Relaxed structures from a DFT study of Ni on Ga's site at the As core of the perfect 60° dislocation in GaAs (F-43m)

They can include metastable forms and reference structures, such as a clean host or a free molecule. Learned potentials proposed many of the starting structures, and made any amorphous part.

The defect in the dipole's cell (As288Ga287Ni, charge +1, net moment 2 μB), relaxed in r2SCAN:
576
Lattice="18.9511 -19.7375 -0.8986 22.6495 19.7375 0.508 0 0 16.0337" pbc="T T T"
As 24.818 -0.43 -0.214
As 23.012 -3.704 0.023
Ga 18.311 -2.884 -0.006
Ga 25.318 -2.866 0.025
Ga 23.179 -6.167 0.149
As 16.067 -3.752 0.064
As 20.648 -16.858 0.205
Ga 23.023 -16.018 0.204
As 23.187 -13.553 0.237
As 25.605 -10.266 0.241
Ga 20.926 -9.449 0.224
As 20.875 -6.988 0.168
As 27.957 -6.913 0.218
Ga 16.264 -6.196 0.219
As 30.336 -3.431 0.196
Ga 11.659 -3.169 0.173
Ga 16.126 -16.046 0.264
As 16.282 -13.596 0.323
Ga 25.546 -12.754 0.265
Ga 18.579 -12.741 0.263
As 18.625 -10.285 0.266
Ga 27.95 -9.429 0.288
Ga 30.3 -5.986 0.281
Ga 14.077 -9.508 0.385
As 14.025 -7.091 0.387
As 11.784 -10.289 0.501
Ga 32.88 -2.737 0.496
Ga 9.485 -6.352 0.601
As 7.171 -7.045 0.708
As 9.45 -3.955 0.698
As 40.442 -0.439 0.657
As 33.506 -0.318 0.735
Ga 35.916 0.444 0.689
As 36.462 2.865 0.834
Ga 5.197 -2.852 0.864
As 5.818 -0.436 1.032
Ga 1.216 0.441 1.038
Ga 32.138 3.969 1.006
Ga 34.444 7.042 0.955
Ga 8.276 0.371 1.088
As 8.842 2.787 1.15
As 29.902 3.109 1.144
As 32.131 6.357 1.056
Ga 27.564 7.075 1.24
Ga 29.819 10.283 1.157
Ga 11.357 3.503 1.336
As 11.316 6.032 1.282
Ga 13.66 6.937 1.347
As 13.66 9.453 1.288
As 27.526 9.496 1.253
Ga 25.343 13.591 1.333
Ga 25.444 3.744 1.418
As 18.405 6.155 1.421
As 25.315 6.188 1.356
Ga 20.714 6.985 1.411
As 20.673 9.445 1.38
Ga 16.007 10.277 1.358
Ga 22.98 10.282 1.35
As 23.037 12.739 1.377
As 16.068 12.764 1.359
Ga 18.43 13.559 1.398
As 25.523 16.047 1.411
As 16.249 2.842 1.494
As 23.207 2.862 1.515
Ga 18.557 3.691 1.509
As 18.629 16.022 1.457
Ga 21.005 16.863 1.462
As 14.377 -0.529 1.593
Ga 16.632 0.392 1.663
Ga 23.608 0.423 1.744
As 21.346 -0.437 1.764
As 28.271 -0.355 1.783
As 19.501 -3.714 2.022
Ga 21.78 -2.879 1.991
As 26.601 -3.652 2.073
Ga 14.904 -2.937 2.052
Ga 28.947 -2.767 2.129
Ga 30.268 0.904 2.071
Ga 19.535 -16.019 2.215
Ga 22.034 -12.726 2.24
As 22.092 -10.262 2.231
Ga 24.419 -9.444 2.232
As 17.419 -7.009 2.225
As 24.387 -6.969 2.169
Ga 19.695 -6.169 2.161
Ga 26.714 -6.13 2.197
As 17.203 -16.889 2.254
As 19.709 -13.562 2.259
Ga 15.186 -12.749 2.34
As 29.118 -10.309 2.312
Ga 17.483 -9.458 2.272
As 31.478 -6.882 2.316
As 12.701 -3.816 2.3
As 15.209 -10.319 2.367
Ga 12.855 -6.244 2.371
Ga 10.64 -9.517 2.527
Ga 33.857 -6.119 2.459
As 34.018 -3.636 2.507
As 10.608 -7.114 2.586
Ga 36.456 -2.862 2.567
Ga 6.085 -6.211 2.74
As 36.974 -0.432 2.681
Ga 39.356 0.417 2.666
As 6.179 -3.774 2.843
Ga 8.483 -3.096 2.78
Ga 32.573 0.73 2.782
Ga 35.463 3.788 2.857
As 35.539 6.21 2.937
As 2.314 -0.416 3.023
Ga 4.709 0.433 3.033
As 33.172 3.085 2.978
As 9.119 -0.737 3.113
As 5.212 2.869 3.1
Ga 30.998 7.115 3.083
As 30.967 9.518 3.139
Ga 7.647 3.632 3.153
Ga 28.761 3.903 3.166
As 7.759 6.121 3.174
As 28.719 6.311 3.226
Ga 10.135 6.903 3.266
As 24.116 9.456 3.348
Ga 12.489 10.326 3.272
Ga 26.398 10.305 3.274
As 26.435 12.742 3.32
As 12.672 2.723 3.368
As 26.597 2.915 3.427
As 14.882 6.134 3.376
As 21.882 6.16 3.42
Ga 17.212 6.974 3.413
Ga 24.163 7.007 3.364
As 17.184 9.449 3.371
Ga 19.515 10.267 3.385
As 19.579 12.731 3.399
Ga 21.91 13.564 3.391
Ga 24.449 16.89 3.429
Ga 13.173 0.265 3.538
As 19.759 2.861 3.539
Ga 14.995 3.653 3.46
Ga 22.037 3.705 3.504
As 22.112 16.021 3.453
As 17.858 -0.443 3.725
Ga 20.131 0.412 3.724
Ga 27.039 0.5 3.732
As 24.816 -0.43 3.788
As 23.004 -3.703 4.026
Ga 18.317 -2.878 4.003
Ga 25.313 -2.866 4.03
As 16.075 -3.743 4.083
As 20.647 -16.859 4.206
Ga 23.02 -16.016 4.203
As 23.188 -13.551 4.24
As 25.606 -10.265 4.245
Ga 20.924 -9.447 4.231
As 20.871 -6.986 4.173
As 27.958 -6.914 4.225
Ga 16.259 -6.19 4.225
Ga 23.176 -6.166 4.155
As 30.337 -3.431 4.203
Ga 16.125 -16.042 4.271
As 16.278 -13.59 4.332
Ga 25.547 -12.752 4.266
Ga 18.577 -12.738 4.27
As 18.622 -10.282 4.272
Ga 27.951 -9.43 4.293
Ga 30.301 -5.987 4.289
Ga 14.07 -9.492 4.37
As 14.009 -7.069 4.35
Ga 11.657 -3.056 4.39
As 11.783 -10.287 4.51
Ga 32.879 -2.736 4.504
As 11.182 -0.678 4.455
Ga 9.478 -6.377 4.628
As 7.165 -7.052 4.725
As 40.437 -0.442 4.653
As 33.504 -0.316 4.744
Ga 35.916 0.446 4.697
As 9.476 -3.989 4.752
As 36.461 2.868 4.842
Ga 5.186 -2.861 4.875
Ga 1.206 0.442 5.022
Ga 32.139 3.969 5.014
Ga 34.444 7.043 4.963
As 5.733 -0.443 5.064
Ga 8.161 0.341 5.09
As 32.132 6.357 5.064
As 8.826 2.753 5.164
As 29.903 3.109 5.152
Ga 27.564 7.074 5.248
Ga 29.818 10.276 5.167
Ga 11.35 3.459 5.321
As 11.317 6.008 5.292
As 13.659 9.451 5.298
As 27.525 9.494 5.262
Ga 25.34 13.586 5.342
Ga 25.445 3.743 5.426
As 18.406 6.156 5.43
As 25.315 6.188 5.364
Ga 13.654 6.933 5.356
Ga 20.715 6.985 5.42
As 20.673 9.445 5.389
Ga 16.006 10.276 5.366
Ga 22.979 10.281 5.36
As 23.035 12.737 5.386
As 16.067 12.763 5.367
Ga 18.43 13.558 5.405
As 25.517 16.039 5.419
As 16.25 2.839 5.503
As 23.208 2.862 5.522
Ga 18.556 3.692 5.521
As 18.627 16.021 5.463
Ga 21.004 16.86 5.464
As 14.422 -0.531 5.674
Ga 16.67 0.389 5.708
Ga 23.611 0.423 5.747
As 21.351 -0.437 5.764
As 28.272 -0.355 5.788
As 19.502 -3.711 6.034
Ga 21.781 -2.878 6
As 26.601 -3.652 6.078
Ga 14.94 -2.939 6.097
Ga 28.947 -2.767 6.135
Ga 30.27 0.904 6.078
Ga 19.537 -16.022 6.219
Ga 22.036 -12.728 6.245
As 22.093 -10.263 6.235
Ga 24.42 -9.445 6.237
As 17.414 -7.007 6.23
As 24.388 -6.97 6.174
Ga 19.692 -6.167 6.167
Ga 26.714 -6.131 6.203
As 17.207 -16.893 6.256
As 19.711 -13.564 6.263
Ga 15.181 -12.73 6.345
As 29.117 -10.31 6.318
Ga 17.479 -9.457 6.279
As 31.477 -6.882 6.325
As 15.197 -10.294 6.369
Ga 12.888 -6.33 6.39
As 12.778 -3.924 6.354
Ga 10.639 -9.529 6.544
Ga 33.856 -6.119 6.466
As 34.017 -3.636 6.514
As 10.613 -7.131 6.606
Ga 36.455 -2.862 6.572
As 36.976 -0.434 6.686
Ga 39.36 0.414 6.669
Ga 6.082 -6.216 6.757
Ga 8.477 -3.106 6.812
Ga 32.574 0.731 6.793
As 6.172 -3.781 6.858
Ga 35.464 3.791 6.867
As 35.539 6.214 6.947
As 2.251 -0.413 7.028
Ga 4.608 0.452 7.026
As 33.173 3.087 6.987
As 5.194 2.873 7.104
Ga 7.636 3.641 7.148
Ga 30.997 7.11 7.093
As 30.965 9.51 7.149
As 9.033 -0.73 7.181
Ga 28.761 3.902 7.175
As 7.753 6.127 7.177
As 28.718 6.308 7.234
Ga 10.131 6.901 7.264
Ga 12.487 10.327 7.28
Ga 26.399 10.303 7.284
As 26.432 12.74 7.331
As 12.66 2.72 7.394
As 26.596 2.914 7.436
As 14.879 6.13 7.384
As 21.885 6.163 7.428
Ga 17.211 6.972 7.421
Ga 24.165 7.008 7.373
As 17.182 9.447 7.379
As 24.117 9.457 7.356
Ga 19.513 10.265 7.393
As 19.575 12.73 7.407
Ga 21.906 13.562 7.399
Ga 24.436 16.885 7.434
As 19.767 2.863 7.548
Ga 15 3.649 7.471
Ga 22.042 3.708 7.512
As 22.102 16.02 7.46
As 17.905 -0.441 7.745
Ga 13.277 0.316 7.654
Ga 20.166 0.417 7.737
Ga 27.04 0.499 7.739
As 24.819 -0.43 7.794
As 23.01 -3.704 8.031
Ga 18.333 -2.878 8.028
Ga 25.317 -2.866 8.037
As 16.093 -3.749 8.118
As 20.642 -16.857 8.217
Ga 23.014 -16.014 8.212
As 23.185 -13.549 8.25
Ga 20.926 -9.45 8.236
As 20.873 -6.989 8.176
As 27.957 -6.913 8.233
Ga 16.266 -6.197 8.239
Ga 23.178 -6.167 8.161
As 30.337 -3.431 8.212
Ga 16.128 -16.048 8.272
As 16.282 -13.597 8.325
Ga 25.544 -12.751 8.274
Ga 18.581 -12.743 8.274
As 18.625 -10.287 8.274
As 25.604 -10.264 8.254
Ga 27.95 -9.431 8.3
Ga 30.3 -5.986 8.297
Ga 14.073 -9.49 8.397
As 14.017 -7.066 8.402
As 11.262 -0.891 8.377
As 11.787 -10.286 8.528
Ga 11.734 -3.284 8.461
Ga 32.881 -2.736 8.512
As 7.163 -7.065 8.737
Ga 9.478 -6.398 8.654
As 40.425 -0.44 8.669
Ga 35.922 0.443 8.704
As 9.469 -4.012 8.775
As 33.509 -0.317 8.751
As 36.464 2.865 8.848
Ga 5.171 -2.865 8.882
As 5.625 -0.424 9.037
Ga 1.188 0.446 9.046
Ga 32.139 3.97 9.024
Ga 34.446 7.045 8.976
Ga 7.985 0.38 9.067
As 32.133 6.359 9.076
As 8.789 2.757 9.162
As 29.903 3.111 9.162
Ga 29.816 10.266 9.177
Ga 11.328 3.475 9.336
As 11.308 6.016 9.298
Ga 27.563 7.071 9.257
As 13.656 9.451 9.306
As 27.523 9.49 9.272
Ga 25.446 3.743 9.435
As 18.41 6.161 9.439
As 25.314 6.187 9.373
Ga 13.652 6.933 9.364
Ga 20.718 6.988 9.428
As 20.673 9.447 9.398
Ga 16.004 10.275 9.374
Ga 22.979 10.281 9.368
As 23.032 12.737 9.394
As 16.065 12.762 9.375
Ga 18.427 13.557 9.414
Ga 25.336 13.585 9.351
As 25.505 16.039 9.426
As 16.261 2.847 9.515
As 23.21 2.862 9.531
Ga 18.566 3.699 9.529
As 18.622 16.02 9.471
Ga 20.995 16.86 9.473
As 14.492 -0.509 9.714
Ga 16.729 0.404 9.718
As 21.369 -0.438 9.779
As 28.27 -0.354 9.798
Ga 23.624 0.424 9.759
As 19.525 -3.719 10.044
Ga 21.798 -2.88 10.009
As 26.601 -3.651 10.087
Ga 14.899 -2.963 10.106
Ga 28.947 -2.766 10.144
Ga 30.269 0.904 10.085
Ga 19.536 -16.022 10.233
As 22.09 -10.263 10.245
Ga 24.418 -9.445 10.247
As 17.428 -7.02 10.237
As 24.386 -6.97 10.183
Ga 19.703 -6.175 10.174
Ga 26.713 -6.13 10.211
As 17.203 -16.888 10.269
As 19.709 -13.563 10.274
Ga 15.191 -12.761 10.345
Ga 22.035 -12.728 10.256
As 29.116 -10.308 10.327
Ga 17.489 -9.467 10.286
As 31.477 -6.882 10.333
As 15.218 -10.336 10.363
Ga 12.903 -6.269 10.443
Ga 33.856 -6.119 10.476
As 34.018 -3.635 10.524
Ga 10.647 -9.514 10.56
As 10.636 -7.114 10.63
As 12.733 -3.864 10.584
Ga 36.457 -2.862 10.584
As 36.977 -0.433 10.7
Ga 39.36 0.417 10.689
Ga 6.072 -6.23 10.766
Ga 8.451 -3.126 10.835
Ga 32.574 0.728 10.799
As 6.151 -3.8 10.862
Ga 35.465 3.784 10.874
As 11.177 -0.969 10.962
As 2.25 -0.413 11.046
As 33.173 3.082 10.995
As 35.542 6.204 10.954
As 8.797 -0.683 11.076
Ga 4.607 0.458 11.062
As 5.189 2.877 11.116
Ga 31 7.117 11.104
Ga 7.626 3.645 11.155
Ga 28.762 3.906 11.184
As 7.749 6.13 11.188
As 28.721 6.313 11.244
As 30.974 9.519 11.16
Ga 10.126 6.905 11.275
Ga 12.487 10.326 11.289
Ga 26.396 10.299 11.294
As 26.424 12.733 11.34
As 12.658 2.783 11.412
As 26.598 2.916 11.445
As 14.883 6.141 11.392
As 21.884 6.162 11.437
Ga 17.215 6.978 11.429
Ga 24.164 7.006 11.382
As 17.182 9.451 11.388
As 24.114 9.454 11.366
Ga 19.513 10.267 11.402
As 19.573 12.731 11.415
Ga 21.902 13.562 11.407
Ga 24.422 16.887 11.44
Ga 15.014 3.664 11.484
Ga 22.043 3.708 11.521
As 22.092 16.02 11.468
Ga 13.179 0.374 11.594
As 19.768 2.861 11.557
Ga 20.181 0.416 11.749
As 17.928 -0.45 11.753
As 24.821 -0.429 11.809
Ga 27.042 0.501 11.751
As 23.014 -3.704 12.047
Ga 18.35 -2.888 12.029
Ga 25.32 -2.866 12.049
As 16.118 -3.765 12.101
As 20.644 -16.857 12.231
Ga 23.017 -16.015 12.23
Ga 20.926 -9.45 12.249
As 20.874 -6.99 12.191
As 27.956 -6.912 12.241
Ga 16.28 -6.212 12.245
Ga 23.179 -6.168 12.173
As 30.337 -3.43 12.221
Ga 16.127 -16.044 12.289
As 16.28 -13.593 12.346
As 23.185 -13.55 12.262
Ga 25.544 -12.751 12.286
Ga 18.579 -12.743 12.287
As 18.625 -10.287 12.289
As 25.603 -10.263 12.264
Ga 27.949 -9.428 12.309
Ga 30.3 -5.985 12.306
Ga 14.096 -9.558 12.385
As 14.06 -7.158 12.372
As 11.791 -10.302 12.533
Ni 11.712 -2.764 12.522
Ga 32.88 -2.736 12.522
Ga 9.529 -6.254 12.646
As 7.214 -7.005 12.741
As 40.436 -0.439 12.686
Ga 35.919 0.444 12.716
As 9.642 -3.849 12.767
As 33.506 -0.317 12.761
Ga 5.152 -2.863 12.875
As 36.463 2.866 12.859
As 5.682 -0.431 13.045
Ga 32.138 3.964 13.031
Ga 34.444 7.033 12.981
Ga 1.205 0.443 13.071
Ga 8.071 0.391 13.129
As 32.131 6.351 13.082
As 8.804 2.775 13.17
As 29.902 3.106 13.169
Ga 29.84 10.313 13.183
As 11.307 6.028 13.311
Ga 27.573 7.089 13.265
As 13.657 9.452 13.315
As 27.544 9.514 13.279
Ga 11.327 3.494 13.366
Ga 25.449 3.75 13.443
As 18.405 6.154 13.446
As 25.322 6.197 13.381
Ga 13.654 6.934 13.375
Ga 20.714 6.984 13.437
As 20.67 9.444 13.406
Ga 16.005 10.276 13.384
Ga 22.975 10.279 13.377
As 23.027 12.736 13.402
As 16.066 12.763 13.385
Ga 18.428 13.558 13.424
Ga 25.33 13.585 13.357
As 25.49 16.041 13.428
As 16.252 2.832 13.52
As 23.213 2.866 13.54
Ga 18.558 3.689 13.536
As 18.626 16.021 13.483
Ga 21.002 16.862 13.488
As 14.434 -0.531 13.636
Ga 16.681 0.379 13.686
As 21.365 -0.436 13.797
As 28.269 -0.356 13.809
Ga 23.622 0.427 13.773
Ga 21.795 -2.878 14.023
As 19.52 -3.716 14.059
As 26.602 -3.652 14.098
Ga 14.877 -2.986 14.05
Ga 30.268 0.902 14.098
Ga 19.536 -16.021 14.244
As 24.387 -6.971 14.194
Ga 19.701 -6.172 14.189
Ga 26.714 -6.131 14.222
As 12.738 -4.046 14.222
Ga 28.948 -2.767 14.154
As 17.205 -16.89 14.28
As 19.709 -13.563 14.285
Ga 22.035 -12.728 14.267
As 22.092 -10.264 14.257
As 29.116 -10.302 14.337
Ga 17.485 -9.464 14.3
Ga 24.419 -9.445 14.258
As 17.426 -7.017 14.255
As 31.477 -6.88 14.342
Ga 15.187 -12.749 14.369
As 15.21 -10.32 14.399
Ga 12.925 -6.411 14.384
Ga 33.857 -6.118 14.485
As 34.019 -3.635 14.533
Ga 10.63 -9.527 14.552
As 10.621 -7.131 14.607
Ga 36.457 -2.862 14.594
Ga 8.403 -3.136 14.745
As 11.311 -1.19 14.702
As 36.977 -0.433 14.709
Ga 39.361 0.416 14.698
Ga 6.069 -6.227 14.759
Ga 32.573 0.729 14.809
As 6.117 -3.799 14.853
Ga 35.464 3.785 14.884
As 33.172 3.083 15.004
As 35.541 6.206 14.965
As 8.962 -0.754 15.056
As 2.298 -0.414 15.064
Ga 4.682 0.441 15.087
As 5.205 2.874 15.129
Ga 30.994 7.109 15.108
Ga 7.639 3.646 15.171
Ga 28.76 3.901 15.191
As 7.754 6.131 15.2
As 30.962 9.509 15.164
As 28.717 6.308 15.251
Ga 10.128 6.914 15.288
Ga 12.488 10.329 15.297
Ga 26.395 10.299 15.297
As 26.422 12.733 15.342
As 12.636 2.713 15.413
As 14.873 6.116 15.399
As 21.883 6.159 15.445
Ga 17.206 6.965 15.437
Ga 24.163 7.005 15.389
As 17.179 9.443 15.396
As 24.114 9.453 15.372
Ga 19.511 10.263 15.411
As 19.575 12.729 15.425
Ga 21.906 13.563 15.418
Ga 13.108 0.266 15.537
As 26.596 2.914 15.453
Ga 14.989 3.628 15.487
Ga 22.039 3.704 15.528
As 22.105 16.021 15.481
Ga 24.441 16.89 15.459
As 19.763 2.859 15.564
As 17.875 -0.447 15.753
Ga 20.142 0.412 15.754
Ga 27.04 0.499 15.761
